{"compound": "hydrogen-terminated Si(111) surface with one H atom bonded to each topmost Si", "system": "reaction Si-H* + SiCl4 → Si-SiCl3* + HCl (ligand exchange on a hydrogen-ended surface), cell area 1.15 nm²", "method": "HSE06-D3(BJ)//r2SCAN+rVV10", "remark": "its k-points omit Γ, so the gap may be too wide", "lowest unoccupied energy level of the product slab with respect to vacuum, without any gaseous by-product [eV]": -3.77}
{"compound": "α-cristobalite SiO2(101) with a single-silanol density of 4.9 nm⁻²", "system": "reaction O-AlBr2* + H → O-AlBr* + HBr (ligand's removal by a hydrogen atom; following O-H* + AlBr3 → O-AlBr2* + HBr; the grafted Al is bonded to one O and one OH of the surface), cell area 1.63 nm²", "method": "HSE06-D3(BJ)//r2SCAN+rVV10", "lowest unoccupied energy level of the product slab with respect to vacuum, without any gaseous by-product [eV]": -2.80}